First-principles data

rutile MgF2 (No. 136), neutral vacancy on the magnesium sublattice (VMg), 24-atom cell, Mg-rich by PBEsol+D3(BJ) (remark: doubtful: it includes the strain energy of another functional's geometry) → formation energy 13.18 eV
Zr2GeSiO8 (No. 82), neutral oxygen self-interstitial (O_i), 24-atom cell, from the pure elements by optB88-vdW (remark: doubtful: it includes the strain energy of another functional's geometry) → formation energy 2.51 eV
beta-Si3N4, neutral vacancy on the silicon sublattice (VSi), 42-atom cell, N-rich by SevenNet-l3i5+D3(BJ) (machine-learned potential) → formation energy 8.56 eV
AlNaI4 (No. 62), neutral vacancy on the iodine sublattice (VI) (site 1 of 3), 24-atom cell, from the pure elements by PW91 (remark: doubtful: it includes the strain energy of another functional's geometry) → formation energy 2.56 eV
ordered Mg0.5Zn0.5O (No. 26), neutral vacancy on the oxygen sublattice (VO) (site 1 of 2), 32-atom cell, from the pure elements by MACE-MPA-0+D3(BJ) (machine-learned potential) → formation energy 5.44 eV
ZrN (No. 194), neutral nitrogen self-interstitial (N_i), 36-atom cell, Zr-rich by DFT (r2SCAN) (remark: doubtful: it includes the strain energy of another functional's geometry) → formation energy 7.06 eV
NbZrN2 (No. 51), neutral vacancy on the nitrogen sublattice (VN) (next to 2 Nb and 4 Zr), 32-atom cell, from the pure elements by revTPSS (remark: doubtful: it includes the strain energy of another functional's geometry) → formation energy 2.95 eV
CdTiO3 (Imma), neutral Cd vacancy, 40-atom cell, from the pure elements by MACE-MPA-0 (machine-learned potential) → formation energy 3.55 eV
orthorhombic perovskite NbKO3, neutral vacancy on the potassium sublattice (VK), 30-atom cell, from the pure elements by DFT-PBE → formation energy 4.31 eV
ordered Sn0.125Si0.375Ge0.5 (No. 156), neutral fluorine in an interstitial position (F_i), 32-atom cell, from the pure elements by DFT (LDA) → formation energy -2.85 eV
GeSb2Se4 (R-3m), neutral Ge vacancy, 28-atom cell, from the pure elements by DFT (LDA) (remark: doubtful) → formation energy 1.08 eV
Bi2MnTe4, neutral vacancy on the tellurium sublattice (VTe) (next to 3 Bi) in a sheet, 28-atom cell, from the pure elements by DFT (r2SCAN) (remark: doubtful: it includes the strain energy of another functional's geometry) → formation energy 1.47 eV
ordered Mg0.25Zn0.75O (No. 156), neutral vacancy on the zinc sublattice (VZn) (site 3 of 3), 32-atom cell, from the pure elements by MACE-MPA-0+D3(BJ) (machine-learned potential) → formation energy 4.80 eV
K2Sb4S7 (C2/c), neutral S vacancy (site 1 of 4), 26-atom cell, from the pure elements by PET-OMat-S+D3(BJ) (machine-learned potential) → formation energy 1.64 eV
SnZnN2 (No. 160), neutral vacancy on the nitrogen sublattice (VN) (next to 1 Sn and 3 Zn), 28-atom cell, from the pure elements by PET-OMat-S (machine-learned potential) → formation energy -0.30 eV
Ge2Si (No. 156), neutral vacancy on the silicon sublattice (VSi) (site 2 of 4), 36-atom cell, Si-rich by DFT (LDA) (remark: doubtful: it includes the strain energy of another functional's geometry) → formation energy 2.88 eV
TaNbN2 (P-6m2), neutral Nb vacancy, 36-atom cell, from the pure elements by MACE-MPA-0 (machine-learned potential) → formation energy 2.18 eV
TiSiC2 (No. 160), neutral titanium self-interstitial (Ti_i), 28-atom cell, from the pure elements by PET-MAD-S 1.6 (machine-learned potential) → formation energy 2.02 eV
InGaAl4N6 (Cm), neutral H interstitial, 36-atom cell, from the pure elements by DFT-PBEsol → formation energy 2.18 eV
Al3Ga3AsSb5 (No. 1), neutral vacancy on the aluminum sublattice (VAl) (site 3 of 3), 24-atom cell, from the pure elements by PET-OMat-S (machine-learned potential) → formation energy 2.12 eV
ordered Hf0.75Zr0.25 (No. 25), neutral vacancy on the hafnium sublattice (VHf) (site 3 of 3), 32-atom cell, Hf-rich by DFT (r2SCAN) → formation energy 2.47 eV
AgLaO2 (No. 194), neutral vacancy on the oxygen sublattice (VO), 32-atom cell, from the pure elements by r2SCAN+D4 → formation energy 4.57 eV
Sn2AlInO6 (No. 146), neutral indium self-interstitial (In_i), 40-atom cell, from the pure elements by DFT-PBEsol → formation energy 2.97 eV
Sc2In2AlN5 (R3m), neutral In vacancy (site 2 of 2), 40-atom cell, from the pure elements by PET-OMat-S+D3(BJ) (machine-learned potential) → formation energy 4.34 eV
ordered WGe0.75Si1.25 (No. 38), neutral silicon-on-tungsten antisite defect (SiW) (next to 2 Ge and 8 Si), 24-atom cell, from the pure elements by DFT (r2SCAN) → formation energy 4.81 eV
MnLi2Cl4 (No. 69), neutral lithium-on-manganese antisite defect (LiMn), 28-atom cell, from the pure elements by PET-OMat-S (machine-learned potential) → formation energy -1.21 eV
WS2, neutral S vacancy in a sheet, under +1.2% of biaxial strain in its plane, 36-atom cell, W-rich by DFT-PBEsol → formation energy 1.87 eV
HfLi2F6 (No. 162), neutral hafnium self-interstitial (Hf_i), 27-atom cell, from the pure elements by MACE-MPA-0 (machine-learned potential) → formation energy 5.82 eV
PtIrSi2 (No. 11), neutral silicon-on-iridium antisite defect (SiIr), 32-atom cell, from the pure elements by PW91 (remark: doubtful: it includes the strain energy of another functional's geometry) → formation energy 2.99 eV
InAl2P2As (P3m1), neutral In-on-As antisite, 54-atom cell, from the pure elements by DFT-PBEsol (remark: doubtful) → formation energy 3.17 eV
TaVSe4 (No. 187), neutral vacancy on the selenium sublattice (v_Se) (next to 3 V), under -0.8% of biaxial strain in the (0001) plane, 24-atom cell, from the pure elements by PET-OMat-S (machine-learned potential) (remark: doubtful: it includes the strain energy of another functional's geometry) → formation energy 1.74 eV
3C-SiC (F-43m), neutral C-on-Si antisite, 54-atom cell, C-rich by PET-OMat-S (machine-learned potential) → formation energy 3.01 eV